BaAuSeF in No. 67 | DFT (r2SCAN) | frequency of the strongest IR mode 195 cm^-1 | IR intensity of the most intense mode 218 km/mol | total infrared intensity 806 km/mol | maximum polar LO phonon wavenumber 318 cm^-1